DFT results

1. Y6InBiO2 in Fm-3m: r²SCAN cell volume per atom 21.9 Å³ per atom
2. Ta3Pt in Pm-3n: HSE06 cell volume per atom 17.2 Å³ per atom